Computed values

I4/m Nb21S8(100) on Cmcm YBO3(100) by r²SCAN+rVV10 with HSE06 band edges (remark: this method failed a lab check: a barrier's change between two metals on one substrate) => electron Schottky barrier 2.66 eV, hole Schottky barrier 4.46 eV
amorphous Ga1O1.29N0.14 on GaN by r²SCAN with hybrid band edges (remark: a learned potential made the glass; this method failed a lab check: barrier for electrons) => electron barrier height 0.263 eV
AlSb(001) contacted by Lu by r²SCAN with HSE06 band edges (remark: this method failed a lab check: a barrier's change between two contacts on one III–V crystal; this method failed a lab check: a barrier's change between two nitrides or other such compounds on Si or Ge) => electron Schottky barrier 0.83 eV, hole Schottky barrier 0.74 eV
Cd(0001)/monolayer SnS by r²SCAN+rVV10 with HSE06 band edges (remark: this method failed a lab check: a barrier's change between two contacts, against spectra) => electron Schottky barrier 0.753 eV, hole Schottky barrier 1.385 eV
Nb2AlC on BeTe(110) by r²SCAN with HSE06 band edges (remark: this method failed its lab check) => electron Schottky barrier 1.85 eV, hole Schottky barrier 0.56 eV
Ge(110) contacted by Zr5Pb3 by r²SCAN with HSE06 band edges (remark: this method failed its lab check) => electron Schottky barrier 0.64 eV, hole Schottky barrier 0.01 eV
orthorhombic perovskite SrRuO3(010) on top of tetragonal Cu2WS4(001) by r²SCAN+rVV10 with HSE06 band edges (remark: this method failed a lab check: a barrier's change between two metals on one substrate) => electron Schottky barrier 1.11 eV, hole Schottky barrier 1.19 eV
Ga2AsP(001) contacted by HfRh3 by r²SCAN with HSE06 band edges (remark: this method failed its lab check) => electron Schottky barrier 1.04 eV, hole Schottky barrier 0.76 eV
Fm-3m NbN(100) on Pm-3m SrTiO3(100) by r²SCAN+rVV10 with HSE06 band edges (remark: this method failed a lab check: a barrier's change between two metals on one substrate) => electron Schottky barrier 0.07 eV, hole Schottky barrier 3.26 eV
cubic CoGa(110) on top of X1-La2SiO5(100) by r²SCAN+rVV10 with HSE06 band edges (remark: this method failed a lab check: a barrier's change between two metals on one substrate) => electron Schottky barrier 2.85 eV, hole Schottky barrier 3.39 eV
Ge(100) contacted by HfSi by r²SCAN with HSE06 band edges => electron Schottky barrier 0.54 eV, hole Schottky barrier 0.11 eV
Cu(111) deposited on antifluorite-type Li2O(111) by r²SCAN+rVV10 with HSE06 band edges => electron Schottky barrier 5.10 eV
Y0.6Si0.4O1.7 on top of GaN by r²SCAN with hybrid band edges (remark: a learned potential made the glass; this method failed a lab check: barrier for electrons) => electron barrier height 2.415 eV
Y0.8Sr0.2O1.2N0.13 on top of SiGe3 by r²SCAN with hybrid band edges (remark: a learned potential made the glass; this method failed its lab check) => electron barrier height 1.843 eV, hole barrier height 1.515 eV
Fm-3m YB12(110) on Fd-3m Lu2Sn2O7(110) by r²SCAN+rVV10 with HSE06 band edges (remark: this method failed a lab check: a barrier's change between two metals on one substrate) => electron Schottky barrier 1.22 eV, hole Schottky barrier 3.23 eV
InP(100) contacted by Hf3Si2 by r²SCAN with HSE06 band edges (remark: this method failed a lab check: a barrier's change between two contacts on one III–V crystal; this method failed a lab check: a barrier's change between two nitrides or other such compounds on Si or Ge) => electron Schottky barrier 0.26 eV, hole Schottky barrier 1.08 eV